DFT results

unimolecular gas-phase decomposition of Si(SiH3)F2 to SiF2 + SiH3 by B2GP-PLYP-D3(BJ)//ωB97X-D3(BJ) (remark: not checked against measurements) => energy required to break the bond at T = 0 K 1.23 eV
CH2ClBr → CH2Cl + Br (gas phase) by B2GP-PLYP-D3(BJ)//ωB97X-D3(BJ) (remark: not checked against measurements) => energy required to break the bond at T = 0 K 2.63 eV
GaOCl → GaO + Cl (gas phase) by ωB97M-V//ωB97X-D3(BJ) (remark: not checked against measurements) => energy required to break the bond at T = 0 K 3.61 eV
CrO2I2 → CrOI2 + O (gas phase) by PBE0-D3(BJ)//ωB97X-D3(BJ) (remark: not checked against measurements; the double hybrid and the other functionals disagree) => energy required to break the bond at T = 0 K 3.73 eV
TaCl4(NH2) → TaCl3(NH2) + Cl (gas phase) by PBE0-D3(BJ)//ωB97X-D3(BJ) (remark: not checked against measurements) => energy required to break the bond at T = 0 K 3.90 eV
unimolecular gas-phase decomposition of C2H5 to CH3 + CH2, parent molecule: ethyl radical by PBE0-D3(BJ)//ωB97X-D3(BJ) (remark: not checked against measurements) => energy required to break the bond at T = 0 K 4.25 eV
unimolecular gas-phase decomposition of BF(OH) to BF + OH by B2GP-PLYP-D3(BJ)//ωB97X-D3(BJ) (remark: not checked against measurements) => energy required to break the bond at T = 0 K 4.10 eV
gas-phase dissociation In(C5Me5)Me → In(C5Me5) + CH3 by r2SCAN-D4//ωB97X-D3(BJ) (remark: not checked against measurements) => energy required to break the bond at T = 0 K 0.29 eV
the gas-phase dissociation SnS → Sn + S by CCSD(T)//ωB97X-D3(BJ) (remark: not checked against measurements; an atom's spin-orbit lowering may be too small) => energy required to break the bond at T = 0 K 4.82 eV
gas-phase dissociation Zr(SMe)4 → Zr(SMe)3 + SMe by ωB97M-V//ωB97X-D3(BJ) (remark: not checked against measurements) => energy required to break the bond at T = 0 K 3.64 eV
gas-phase dissociation SeHEt → SeEt + H by ωB97M-V//ωB97X-D3(BJ) (remark: not checked against measurements) => energy required to break the bond at T = 0 K 3.16 eV
unimolecular gas-phase decomposition of CuCl(PF3) to CuCl + PF3 by ωB97M-V//ωB97X-D3(BJ) (remark: not checked against measurements) => energy required to break the bond at T = 0 K 1.45 eV